| Formula | Case | Theory | Remark | Weakening of adsorption relative to the clean surface (positive if weaker) [eV] |
|---|---|---|---|---|
| Ir(MeCp)(cod) adsorbed on Ir(211) precovered with 1.1 (MeCp) per nm² | 1.82 nm² cell, cod: 1,5-cyclooctadiene | optB88-vdW//rev-vdW-DF2 | the same calculation in rev-vdW-DF2 missed its lab check on clean surfaces; an adsorbate's ring lies on the surface, and has nearly left its metal; it binds differently on the clean surface | 0.55 |
| PtCl2(CO)2 adsorbed on Si-terminated PtSi(011) (axes b < a < c) precovered with 3.8 N(CH3)2 per nm² | 1.58 nm² cell | optB88-vdW//rev-vdW-DF2 | the same calculation in rev-vdW-DF2 missed its lab check on clean surfaces; an adsorbed state may be short-lived; it may split as it lands; a pose with a barely broken bond is lower; it binds differently on the clean surface | 0.76 |
| Al(CH3)3 adsorbed on Al-terminated RuAl(100) precovered with 2.5 Me-amd per nm² | 1.61 nm² cell, Me-amd: N,N'-dimethylacetamidinate | optB88-vdW//rev-vdW-DF2 | the same calculation in rev-vdW-DF2 missed its lab check on clean surfaces; the clean surface's cell may differ in width | 0.39 |
| NiCp(NO) adsorbed on Al/Ni-terminated NiAl(110) precovered with 3.0 (Cp) per nm² | 1.64 nm² cell | r²SCAN+rVV10//rev-vdW-DF2 | the same calculation in rev-vdW-DF2 missed its lab check on clean surfaces; the clean surface's cell may differ in width | 0.55 |
| CH2OH/Ru(0001) with 2.5 acac nm⁻² preadsorbed | 1.59 nm² cell, acac: acetylacetonate | r²SCAN+rVV10//rev-vdW-DF2 | the same calculation in rev-vdW-DF2 missed its lab check on clean surfaces; the clean surface's cell may differ in width | 0.21 |
| H2 adsorbate on RhSi(011) in the MnP structure type (axis setting b < a < c), Si-terminated and precovered with 8.8 Cl atoms per nm² | 1.58 nm² cell | r²SCAN+rVV10//rev-vdW-DF2 | the same calculation in rev-vdW-DF2 missed its lab check on clean surfaces; it binds differently on the clean surface | -0.16 |
| adsorbed SiH3SiH2 on the Co/Si-terminated (100) surface of CoSi at a cyclopentadienyl precoverage of 1.9 nm⁻² | 1.56 nm² cell | rev-vdW-DF2 | this method missed its lab check on clean surfaces; the clean surface's cell may differ in width | -0.01 |
| adsorbed CH3CHCH2 on RhAl(110) (mixed Al/Rh termination, Al(CH3) precoverage 5.9 nm⁻²) | 1.01 nm² cell | r²SCAN+rVV10//rev-vdW-DF2 | the same calculation in rev-vdW-DF2 missed its lab check on clean surfaces; it binds differently on the clean surface | 0.98 |
| SiH2I adsorbate on tetragonal MoSi2(112) (Si termination) precovered with C6H6 at 1.8 nm⁻² | 1.65 nm² cell | optB88-vdW//rev-vdW-DF2 | the same calculation in rev-vdW-DF2 missed its lab check on clean surfaces; the clean surface's cell may differ in width | 0.08 |
| Co(Me-amd)2 adsorbed on Si-terminated CoSi2(111) precovered with 8.1 Cl per nm² | 1.49 nm² cell, Me-amd: N,N'-dimethylacetamidinate | rev-vdW-DF2 | this method missed its lab check on clean surfaces; the surface itself rearranges; includes a transfer of charge that depends on the cell, and is probably overstated; it binds differently on the clean surface | 2.34 |
| CH2OH adsorbed on the Mo(321) surface precovered with 3.0 × 10^14 (CH3)3CN/cm² | 1.67 nm² cell | rev-vdW-DF2 | this method missed its lab check on clean surfaces; the layer has a lower arrangement that the search missed; the search may have missed a lower arrangement of the layer; the clean surface's cell may differ in width | 0.07 |
| SiH2I2 on Si-terminated Mo3Si(110) with 3.7 preadsorbed PF3 per nm² | 1.35 nm² cell | RPBE//rev-vdW-DF2 | the same calculation in rev-vdW-DF2 missed its lab check on clean surfaces; the layer rearranges into a higher form than its reference, and a lower one may exist; an adsorbed state may be short-lived; it may split as it lands | 1.95 |